PBEsol on r2SCAN+rVV10 geometries run on polar o-HfO2 (011) (bulk Pmn2_1, free-standing slab, 5 cation layers), indexed on a 3.4 × 5.1 × 3.8 Å cell, bare, faces named by its polarization as cut (remark: not checked against measurements) finished: energy of the crystal that it was cut from relative to the bulk monoclinic (P21/c) phase = 115.1 meV per cation
one-shot HSE06 on r2SCAN+rVV10 orbitals and geometries run on a free-standing (111) film of 5 cation layers cut from polar orthorhombic (Pca21) Hf0.5Zr0.5O2, polar axis c, Hf and Zr in alternate planes, with 1 × (3 O replaced by 2 N) on each face per 45 Å² cell (remark: not checked against measurements) finished: energy of the crystal that it was cut from relative to the bulk monoclinic (P21/c) phase = 66.1 meV per cation, change in ionisation energy from the bare film (from the bulk band edge, mean of both faces) = -0.75 eV
LDA on r2SCAN+rVV10 geometries run on Pca2_1 ZrO2 (001) slab in vacuum (6 cation layers), polar axis c, with 1 × (O replaced by 2 Cl) on each face per 27 Å² cell, faces named by its polarization as cut (remark: not checked against measurements) finished: energy of the crystal that it was cut from relative to the bulk monoclinic (P21/c) phase = 40.1 meV per cation